When CdSe (P6_3mc) (wurtzite structure, in tension along [0001], other stresses relaxed) is calculated with r2SCAN (remark: not checked against measurements), the engineering tensile strain at peak stress is 16.5 %. When a single Sb-for-Ta substitution 3.3 Å deep in the N-terminated ε-TaN(10-11) slab is calculated with BEEF-vdW on rescaled rev-vdW-DF2 geometries (remark: the same calculation in rev-vdW-DF2 missed its lab check on pure metals), the substitutional impurity formation energy (μ_Sb set by gaseous SbH3 minus 3/2 H2, μ_Ta by bulk solid Ta) is 3.40 eV. We ran optB88-vdW//rev-vdW-DF2 on Al(N(CH3)2) adsorbed on Al/Cu-terminated η2-CuAl(001) (axes b < c < a) (remark: the same calculation in rev-vdW-DF2 missed its lab check) and found that its formation energy ΔE_f with respect to solid aluminum and gaseous CH4, NH3 and H2 is 0.42 eV. When the ligand transfer F* + Al(CH3)2(OCH3) → OCH3* + AlF(CH3)2, which hands OCH3 to a top Si atom (originally bonded to 3 O and 1 F) on α-cristobalite SiO2(101) with 4.9 × 10¹⁴ F atoms per cm² (1.63 nm² cell) is calculated with r2SCAN+rVV10, the length of the O–Si bond formed in the reaction, in the product geometry is 1.60 Å. When Si2Cl6 adsorbed on Si-terminated CoSi2(111) carrying 2.7 preadsorbed C2H5C5H4 per nm² (1.49 nm² cell) is calculated with RPBE//rev-vdW-DF2 (remark: the same calculation in rev-vdW-DF2 missed its lab check on clean surfaces; the clean surface's cell may differ in width), the shift in adsorption energy vs. the clean surface (positive if weaker) is 0.00 eV. When O3 adsorbed on GaAs(110), with one OH on each top Ga and one H on each top As (coverage 0.74 per nm², intact) is calculated with RPBE-D3//r2SCAN+rVV10 (remark: not checked against measurements; the surface is metastable, as it has a lower form; at best metastable, as a reacted form is lower in r2SCAN+rVV10; a bond of the surface opens), the E_ads (negative for stable adsorption) is -1.38 eV. We ran r2SCAN on an O atom (bonded to 3 Ga; 2.66 Å from the defect) at an O vacancy (charge 0; the missing O was bonded to 3 Ga; nearest metals Ga at 1.4 Å, Ga at 1.7 Å, Ga at 2.0 Å, Ga at 3.3 Å and Ga at 3.7 Å) in amorphous In-Ga-Zn oxide (In:Ga:Zn = 1:4:1) (remark: such values missed their lab check; a learned potential made the glass; includes a lasting rearrangement of the glass) and found that its ¹⁷O NMR quadrupolar coupling parameter C_Q is 6.31 MHz and its electric field gradient asymmetry parameter is 0.58. We ran optB88-vdW//rev-vdW-DF2 on OH on the Si-terminated (10-12) surface of NbSi2 precovered with 13.7 O/nm² (1.53 nm² cell) (remark: the same calculation in rev-vdW-DF2 missed its lab check on clean surfaces; the surface itself rearranges; the layer has a lower arrangement that the search missed; may include a further rebuilding of the surface) and found that its formation energy w.r.t. H2O(g) + H2(g) is -2.74 eV. When F-43m 3C-SiC with Mg impurities filling 3.12% of the Si sites (N_Mg = 1.5×10²¹ cm⁻³) (periodic array of neutral dopants, at the undoped r2SCAN lattice, no spin-orbit coupling) is calculated with LAK on r2SCAN geometries (remark: not checked against measurements; its carriers are neither clearly free nor bound; the valence band edge is ill-defined), the computed E − E_VBM of the second-lowest minority-spin impurity band in the gap, band average is 0.55 eV, the computed lower edge of the second-lowest minority-spin impurity band in the band gap relative to the VBM is 0.49 eV, the computed upper band edge of the second-lowest minority-spin defect band in the gap, relative to the valence band top is 0.62 eV, the electron occupancy of the next-to-lowest minority-spin impurity band in the gap is 3 %, the Mg weight of the second-lowest minority-spin in-gap impurity band is 5 % and the contribution from atoms neighbouring the Mg impurity to the second-lowest-lying minority-spin defect band in the gap is 44 %. When CH2 on Al-terminated Ni2Al3(10-11) is calculated with RPBE//rev-vdW-DF2 (remark: the same calculation in rev-vdW-DF2 missed its lab check), the formation energy w.r.t. CH4(g) + H2(g) is 0.48 eV. We ran HISS + one-dimensional multiphonon theory with HSE06 coupling on a substitutional O impurity at the Sb site (O_Sb) in zincblende GaSb (F-43m) (net spin 1 μB at charge 0 and 0 μB at charge -1, in a metastable form at charge -1) (remark: one charge is never the lowest (negative U); from an extrapolated curve; such values missed their lab check badly, and real capture can be far faster) and found that its hole trapping cross-section at 300 K, direct multiphonon mechanism, trap charge -1 before capture is 2e-15 cm². We ran HSE06 on a Si dangling bond (two C, one N back bonds) with the Si exchanged for B, near the nitrided SiO₂–4H-SiC(11-20) interface (0.7 Å on the 4H-SiC side of interface 2) (remark: one site in one model; one charge is only metastable; this method missed its lab check) and found that its +1/0 CTL referenced to the 4H-SiC VBM is -0.85 eV, its 0/-1 CTL referenced to the 4H-SiC VBM is 3.38 eV and its -1/-2 CTL referenced to the 4H-SiC VBM is 3.83 eV. When the second transition state in the aqueous cleavage of the Si-Si bond of Si(OH)3-SiH2F (a cluster model of silicon) by water (3 further explicit waters, in pure water, associative path; at this point: Si-Si breaks and H transfer) is calculated with B3LYP-D4/C-PCM, the Si(central)–Si(leaving) bond length is 3.017 Å and the imaginary frequency magnitude is 162 cm^-1. We ran HSE06 on r2SCAN geometries on an In atom (bonded to 5 O; 2.83 Å from the defect) at interstitial H (charge +1; as a hydroxyl; nearest metals In at 2.6 Å, In at 2.6 Å, In at 2.7 Å, In at 2.7 Å and In at 2.8 Å) in amorphous In-Ga-Zn-O (In:Ga:Zn = 5:1:3) (remark: such values missed their lab check, which had only other elements; a learned potential made the glass; the sign means little, as η is near 1) and found that its ¹¹⁵In C_Q is -226 MHz. When an O atom (bonded to 3 Ga; 3.69 Å from the defect) at an O vacancy holding one H (charge +1; as H on metal; the missing O was bonded to 3 Ga; nearest metals Ga at 1.8 Å, Ga at 2.1 Å, Ga at 2.4 Å, Ga at 3.2 Å and Ga at 3.5 Å) in Ga2O3 (amorphous) is calculated with r2SCAN (remark: not checked against measurements; a learned potential made the glass; without the cell's charged background, about 0.2 eV higher per unit of positive charge; with the core hole its sign may differ), the O 1s binding energy shift without final-state effects, relative to the O average in the defect-free film is 0.34 eV and the initial-state contribution to the O 1s binding energy shift, referenced to the same atom with no defect present is 0.08 eV. We ran r2SCAN on the Zr-N pair (Zr_Al–N_i) in wurtzite AlN (in its lowest form at each charge) (remark: not checked against measurements) and found that its minimum principal component of the elastic dipole tensor for q = 0 (positive = expansive) is 12.2 eV, its intermediate eigenvalue of the elastic dipole tensor in charge state 0 (positive for lattice expansion) is 29.4 eV and its highest principal component of the elastic dipole tensor, P_max (charge state 0, positive for expansion of the host) is 30.5 eV. When Bi on La's site in hexagonal La2O3 (P-3m1) (charge +1, spin 1/2, about C3v symmetry, nucleus: La with 7 O at 2.37 to 2.77 Å, 4.67 Å from the atom with the most spin, mean of 3 alike) is calculated with DD-PBE0 on HSE06 geometries (remark: this charge is never the stable one), the spin density integrated over the atom's Voronoi cell is 0.000 electrons. When a free-standing (110) slab, 2.2 nm thick, of Os2Al3 (I4/mmm) (10 atomic layers, 300 K, current along [1-10]) is calculated with PBEsol on rescaled r2SCAN geometries (remark: not checked against measurements), the ballistic conductance divided by width (G_b/W) is 14.6 G₀/nm, the Sharvin conductance per unit cross section G_Sh/A is 0.516 ×10¹⁵ S/m², the Sharvin conductance per unit area relative to the bulk value is 0.891 and the ratio of electrical conductivity to that of the bulk for a common constant relaxation time is 0.513. We ran optB88-vdW//rev-vdW-DF2 on the elementary step HBr* → Br* + H* on the Al-terminated Al3Ta(110) surface bearing 7.2 pre-adsorbed Br per nm² (1.4 nm² cell) (remark: the same calculation in rev-vdW-DF2 missed its lab check on clean surfaces' barriers; the surface itself rearranges; the layer has a lower arrangement that the search missed; may include a further rebuilding of the surface; the saddle is mainly another motion than the bond's breaking) and found that its barrier height from the adsorbed reactant to the transition state is 0.34 eV. We ran PBEsol on the band of the bend of NH bonded to three Ru (mixed with the in-plane vibration of H bonded to three Ru; 2 modes per cell) at the reacting site after the step NH2* → NH* + H* (earlier: NH2 is adsorbed alone) on bare Ru(0001) (1.0 nm² cell) (remark: not checked against measurements; the product may have lower forms) and found that its infrared intensity per cell for polarization perpendicular to the surface is 0.0 km/mol. When the reaction Sr-O + NH3 → Sr-NH2 + H-O of one molecule with one Sr-O bond in amorphous phase of SrTiO3 (at one 2.41 Å bond picked for a low transition state, with the attacked Sr bonded to 7 O, and the leaving O to 2 Ti and 1 Sr at angles of 106° and 159° to the bond) is calculated with PBE0-D3(BJ) on r2SCAN+rVV10 geometries (remark: the same calculation in r2SCAN+rVV10 missed its lab check on reaction energies; a learned potential made the glass; other bonds change too; the search is unsure in glasses with a metal; the attacked bond doesn't fully break), the energy of the product minus that of the free molecule plus the empty glass is 0.12 eV. We ran rev-vdW-DF2 on the decomposition of Si3H8* to SiH3SiHSiH3* + H* over silicon-terminated tetragonal MoSi2(112) with preadsorbed iodine (5.6 atoms/nm²) (1.24 nm² cell) (remark: not checked against measurements; the surface itself rearranges; the layer rearranges into a higher form than its reference, and a lower one may exist; the search may have missed a lower arrangement of the layer) and found that its reaction energy at infinite separation of the adsorbed species is 0.00 eV. When an ordered monolayer of the phosphonic acid C11H26NO3P (R-PO(OH)2 → RPO3H* + H*, R = 11-aminoundecyl, H* on a surface anion) on pristine (110) surface of rutile SnO2 (2.33 molecules per nm², 1 per cell) is calculated with rev-vdW-DF2 (remark: sensitive to the slab's thickness; protons moved, so the layer isn't quite the equation's product), the N_gauche in the tails is 0 per cell, the number of adsorbate–surface bonds averaged over the molecules is 2 per molecule and the mean d(O_mol–Sn_surf) is 2.07 Å. When a 3-layer stack of α-In2Se3 (fourfold side down) in AbBcA BcCaB CaAbC stacking (sites lettered from the bottom, anions in capitals) is calculated with rev-vdW-DF2 (remark: not checked against measurements; rough, as the gap is nearly or fully closed; sensitive to the choice of valence shells), the interlayer binding energy per interface is 18.12 meV Å⁻². When a C atom (in C6H18N3Zr; bonded to 3 H and C; one of 2 alike) of the adsorbed product of the step N-Zr(NEtMe)3* + NH3 → N-Zr(NH2)(NEtMe)2* + HNEtMe (earlier: Zr(NEtMe)4 binds at N-H and loses NEtMe as HNEtMe) on β-Si3N4(0001) with 6.0 NH2 and 6.0 NH per nm² (coverage 0.67 per nm²) is calculated with r2SCAN+rVV10 (remark: the product may have lower forms), the d(C–H) is 1.09 Å, the bond length d(C-C) is 1.53 Å and the vertical distance above the highest heavy atom of the adsorbate-free surface is 2.8 Å. We ran r2SCAN ΔSCF on an O atom (neighbours Ga at 1.81 Å (which has 3 O), Ga at 1.88 Å (4 O), Zn at 1.98 Å (4 O); 2.61 Å from the defect) at an O vacancy holding two H (charge 0; as two H on metals; the missing O was bonded to 2 Ga and 1 Zn; nearest metals Ga at 1.8 Å, Ga at 1.9 Å, Zn at 2.5 Å, Ga at 2.6 Å and Zn at 3.2 Å) in amorphous In-Ga-Zn oxide (In:Ga:Zn = 1:3:6) (remark: not checked against measurements; a learned potential made the glass) and found that its O 1s core-level binding energy shift relative to the O average in the defect-free film is 0.26 eV. When dissociative electron attachment to gas-phase BCl2(NiPr2) yielding BCl(NiPr2)⁻ + Cl is calculated with PBE0-D3(BJ)//ωB97X-D3(BJ) (remark: not checked against measurements), the thermodynamic energy threshold E_thr at 0 K is 4.63 eV. When an N dangling bond (backed by two Si) with added H near the interface of Si3N4 on the polar faces of GaN (1.8 Å into the amorphous Si3N4 from interface 2, the N face, (000-1), of GaN against Si3N4) is calculated with HSE06 (remark: one site in one model; a lower structure may be missing; not checked against measurements), the passivation reaction energy relative to H2 molecules, with the Fermi level at GaN midgap (negative if exothermic) is -2.30 eV. We ran G0W0@ωB97X-D3(BJ)//ωB97X-D3(BJ) on gaseous SiF3(iPr-amd) (name: (N,N'-diisopropylacetamidinato)trifluorosilane) and found that its BE of occupied level 19 (levels counted from the highest, degeneracies grouped) is 16.4 eV, its BE of occupied level 20 (levels counted from the highest, degeneracies grouped) is 16.5 eV, its BE of occupied level 21 (levels counted from the highest, degeneracies grouped) is 17.2 eV, its BE of occupied level 22 (levels counted from the highest, degeneracies grouped) is 17.7 eV, its BE of occupied level 23 (levels counted from the highest, degeneracies grouped) is 18.0 eV and its BE of occupied level 24 (levels counted from the highest, degeneracies grouped) is 19.1 eV. We ran r2SCAN with a full core hole on an O atom (neighbours Zn at 1.94 Å (which has 3 O), Ga at 1.95 Å (4 O), Zn at 2.02 Å (4 O), Zn at 2.14 Å (5 O); 3.47 Å from the defect) at an O vacancy (charge +2; the missing O was bonded to 1 Ga and 3 Zn; nearest metals Zn at 2.3 Å, Zn at 2.4 Å, Zn at 2.7 Å, Ga at 3.0 Å and Ga at 3.5 Å) in amorphous Ga-Zn oxide (Ga:Zn = 1:2) (1 eV broadening, energy scale calibrated to ZnO's measured peak) (remark: not checked against measurements; a learned potential made the glass) and found that its oxygen K-edge photoabsorption cross section at peak 1 of 4 is 1.08 Mb, its σ_abs at O K-edge peak 2 of 4 is 1.07 Mb, its oxygen K-edge X-ray absorption cross section at peak 3 of 4 is 0.87 Mb and its O K-edge XAS peak cross-section (peak 4 of 4) is 0.45 Mb. When the vacancy-H pair (v_Al–H_i) in θ-Al2O3 (C2/m) (charge +1, spin 3/2, on the Al site with 4 O at a mean 1.77 Å, about Cs symmetry, nucleus: Al with 4 O at 1.75 to 1.80 Å, 3.38 Å from the atom with the most spin, mean of 2 alike) is calculated with DD-PBE0 on HSE06 geometries (remark: the isotropic part lacks core polarization), the ²⁷Al isotropic hyperfine coupling constant is -5.08 MHz and the ²⁷Al anisotropic hyperfine constant b (A∥ = a + 2b) is 0.26 MHz. When the gas-phase dissociative electron attachment e⁻ + SiI(NMe2)2 → SiI(NMe2)⁻ + NMe2 is calculated with CCSD(T)//ωB97X-D3(BJ) (remark: not checked against measurements), the thermodynamic energy threshold E_thr at 0 K is 1.35 eV.